DFT results

Task: estimate the DFT (PBEsol) result for trigonal In2MnGeTe5 (P3m1, trigonal).
Answer: density of states within about 0.2 eV of the Fermi level 0.391 states/eV per atom, spin polarisation near the Fermi level 15.28 % and largest spin moment on one atom 4.244 μB